First-principles data

| crystal | system | method | remark | result |
|---|---|---|---|---|
| amorphous Al2O3 surface bearing 7.2 OH groups per nm² | reaction OH* + Hacac → acac* + H2O (Hacac = acetylacetone (enol)), cell footprint 1.11 nm², gas pressure set to 10 Pa | transition-state theory on rev-vdW-DF2//r2SCAN+rVV10 | this method missed its lab check on sticking probabilities; one patch of a glass that a learned potential made; other bonds change too; the slab has a lower form | base-10 logarithm of the per-site net rate in s⁻¹ at 150 °C, assuming no competing reactions 3.3; base-10 logarithm of the per-site net rate in s⁻¹ at 250 °C, assuming no competing reactions 3.0; base-10 logarithm of the per-site net rate in s⁻¹ at 350 °C, assuming no competing reactions 2.6; base-10 logarithm of the per-site net rate in s⁻¹ at 450 °C, assuming no competing reactions 2.2 |
| amorphous Si3N4 with 4.3 NH2 and 4.3 NH per 100 Å² of surface | reaction [C4H8O]* + Mo(PhEt)2 → [C4H8O]Mo(PhEt)* + PhEt (Mo(PhEt)2 = bis(ethylbenzene)molybdenum) at a full inhibitor layer of butanal (bound by butanal → C4H8O*; 0.9 per nm²), cell footprint 1.16 nm², gas pressure set to 10 Pa | transition-state theory on HSE06-D3(BJ)//r2SCAN+rVV10 | not checked against measurements; crowded by its periodic images; from a constrained structure, not a true saddle; its edge-sharing tetrahedra may be unusually reactive; one patch of a glass that a learned potential made; the slab has a lower form; with estimated vibrations | base-10 logarithm of the per-site net rate in s⁻¹ at 150 °C, assuming no competing reactions -17.8; base-10 logarithm of the per-site net rate in s⁻¹ at 250 °C, assuming no competing reactions -14.9; base-10 logarithm of the per-site net rate in s⁻¹ at 350 °C, assuming no competing reactions -13.0 |
| bare W(110) | reaction [C4H12NSi]* + HfCp(NMe2)3 → NMe2* + [C4H12NSi]Hf(C5H5)(NMe2)2* (HfCp(NMe2)3 = (cyclopentadienyl)tris(dimethylamido)hafnium) at a full inhibitor layer of bis(dimethylamino)dimethylsilane (bound by SiMe2(NMe2)2 → SiC4H12N* + C2H6N*; 1.3 per nm²), 1.48 nm² cell, gas at 10 Pa | transition-state theory on optB88-vdW//r2SCAN+rVV10 | not checked against measurements; from a constrained structure, not a true saddle; the final products' energy is unknown; with estimated vibrations | base-10 logarithm of the per-site net rate in s⁻¹ at 150 °C, assuming no competing reactions -44.7; base-10 logarithm of the per-site net rate in s⁻¹ at 250 °C, assuming no competing reactions -37.5; base-10 logarithm of the per-site net rate in s⁻¹ at 350 °C, assuming no competing reactions -32.6 |
| amorphous HfO2 with 6.7 OH per nm² | reaction O-H* + Ru(EtCp)2 → O-Ru(EtCp)* + EtCpH (Ru(EtCp)2 = bis(ethylcyclopentadienyl)ruthenium) at a full inhibitor layer of butanethiol (bound by BuSH + OH* → C4H9S* + H2O; 3.3 per nm²), 1.19 nm² cell, gas at 10 Pa | transition-state theory on HSE06-D3(BJ)//r2SCAN+rVV10 | not checked against measurements; from a constrained structure, not a true saddle; one patch of a glass that a learned potential made; the separated products may be too high; with estimated vibrations | base-10 logarithm of the per-site net rate in s⁻¹ at 150 °C, assuming no competing reactions -15.1; base-10 logarithm of the per-site net rate in s⁻¹ at 250 °C, assuming no competing reactions -12.5; base-10 logarithm of the per-site net rate in s⁻¹ at 350 °C, assuming no competing reactions -10.8 |
| amorphous SiO2 surface bearing 4.1 OH groups per nm² | reaction Mo(CO)6 → Mo(CO)5* + CO at a full inhibitor layer of CF3COOH (bound by CF3COOH + OH* → C2O2F3* + H2O; 3.4 per nm²), cell footprint 1.45 nm², gas pressure set to 10 Pa | transition-state theory on r2SCAN+rVV10 | not checked against measurements; an unconfirmed saddle; one patch of a glass that a learned potential made; the slab has a lower form; with estimated vibrations | base-10 logarithm of the per-site net rate in s⁻¹ at 150 °C, assuming no competing reactions -14.0; base-10 logarithm of the per-site net rate in s⁻¹ at 250 °C, assuming no competing reactions -11.4; base-10 logarithm of the per-site net rate in s⁻¹ at 350 °C, assuming no competing reactions -9.6 |
| bare Ru(0001) | reaction [C2H2O2]H* + RuO4 → [C2H2O2]ORuO2(OH)* at a full inhibitor layer of acetic acid (bound by AcOH → C2H3O2* + ½ H2; 7.6 per nm²), 1.57 nm² cell, gas at 10 Pa | transition-state theory on rev-vdW-DF2//r2SCAN+rVV10 | not checked against measurements; each molecule is taken to wait as the bound ion; from a constrained structure, not a true saddle; the adsorbed precursor is ionized, so this holds only at about one per cell; the product can fall back, so it assumes a further step that takes 1 s; with estimated vibrations | base-10 logarithm of the per-site net rate in s⁻¹ at 150 °C, assuming no competing reactions -4.7; base-10 logarithm of the per-site net rate in s⁻¹ at 250 °C, assuming no competing reactions -5.5; base-10 logarithm of the per-site net rate in s⁻¹ at 350 °C, assuming no competing reactions -6.7 |